When an O atom (bonded to 2 In and 1 Ga at 1.97 to 2.08 Å) in low-density non-crystalline InGaZnO$_4$ (mass density 5.24 g/cm³) (pristine structure from quench run 6) is calculated with r2SCAN with semicore states (remark: such values missed their lab check; a learned potential made the glass), the ¹⁷O C_Q is 4.81 MHz.